crystal	symmetry	case	theory	remark	¹⁸³W anisotropic HFCC (A∥ − A$_{iso}$)/2 [MHz]
ordered Hf$_{0.5}$Zr$_{0.5}$O$_2$	Pc	complex formed by a Si-on-Hf substitution and a W-on-Hf substitution (SiHf–WHf), polar orthorhombic phase, Hf and Zr in alternate (001) planes, charge -1, spin 3/2, about C1 symmetry, nucleus: W with 6 O at 2.06 to 2.18 Å, part of the defect and with the most spin	r2SCAN on HSE06 geometries	transition-metal guests' couplings missed their lab check; the orbital term is left out, and may be large; the isotropic part lacks core polarization; in a test radical the isotropic part was over 25% off the all-electron value	2.51